Simulation summary

Within RPBE, Cu-for-Ni substitution at the (011) twin interface in MnP-type NiSi (solute concentration at the boundary of 1 atom/0.66 nm²) (remark: not checked against measurements) is found to have a segregation energy from a substitutional site in bulk NiSi (negative if bound) (most stable site) of -0.27 eV.